Compound & System & Functional & Nuclear quadrupole coupling constant (NQCC) of gallium-69 [MHz] & Voronoi spin population of the atom [electrons] \\
\hline
wurtzite GaN & Tc on Ga's site, charge +1, spin 1/2, about Cs symmetry, nucleus: Ga with 4 N at 1.94 to 1.97 Å, 3.28 Å from the atom with the most spin, mean of 2 alike & PBEsol on HSE06 geometries & 7.18 & 0.003 \\